First-principles data

| Formula | Space group | Theory | Result |
|---|---|---|---|
| Tl₂Ra₂Ca₂Cu₃O₁₀ | Imm2 | hybrid DFT (HSE06) | maximum absolute site-projected moment within Cu spheres 0.64 μB |
| Ruddlesden-Popper Sr3Cr2O7 | I4/mmm | hybrid DFT (HSE06) | maximum absolute site-projected moment within Cr spheres 1.66 μB |
| Na₂BaOsO₅ | Immm | hybrid DFT (HSE06) | maximum absolute site-projected moment within Os spheres 0.83 μB |
| silver dinitrate (Ag(NO₃)₂) | P2₁/c | hybrid DFT (HSE06) | maximum absolute site-projected moment within Ag spheres 0.52 μB |
| NiAu₂GaO₆ | C2/c | hybrid DFT (HSE06) | maximum absolute site-projected moment within Ni spheres 0.91 μB |
| Ca₂IrN₂ | I4/mmm | hybrid DFT (HSE06) | maximum absolute site-projected moment within Ir spheres 0.30 μB |
| Ca₈Mn₅Ti₃O₂₄ | P4/mmm | hybrid DFT (HSE06) | maximum absolute site-projected moment within Mn spheres 2.52 μB |
| NaCu₂TeCl₈ | P1̄ | hybrid DFT (HSE06) | maximum absolute site-projected moment within Cu spheres 0.36 μB |
| Sr4NbVO8 | Cmmm | hybrid DFT (HSE06) | maximum absolute site-projected moment within V spheres 1.47 μB |
| Li2PbUBr8 | P-1 | hybrid DFT (HSE06) | maximum absolute site-projected moment within U spheres 1.93 μB |
| BaMgTiF₇ | P2₁/c | hybrid DFT (HSE06) | maximum absolute site-projected moment within Ti spheres 0.70 μB |
| Cs₂PCl₆ | Fm3̄m | hybrid DFT (HSE06) | maximum absolute site-projected moment within P spheres 0.20 μB |